DFT results

1. CaLaIrZn (Amm2): PBEsol enthalpy of formation -0.4 eV atom⁻¹
2. Li4S3OH4 (Pm): PBEsol enthalpy of formation -1.0 eV atom⁻¹
3. InGaTe5 (I-4): PET-OMAD-S (machine-learned potential) enthalpy of formation -0.2 eV atom⁻¹
4. TiNbC (R3m): HSE06 enthalpy of formation -0.7 eV atom⁻¹
5. IrTiCu6 (P4/mmm): PBEsol enthalpy of formation 0.1 eV atom⁻¹
6. TaPt2 (Cmcm): PET-OMat-S (machine-learned potential) (remark: doubtful) enthalpy of formation -0.8 eV atom⁻¹
7. RbBaBi (P63/mmc): PBEsol enthalpy of formation -0.7 eV atom⁻¹
8. Sn2Si3Ge3 (Cm): LDA enthalpy of formation 0.1 eV atom⁻¹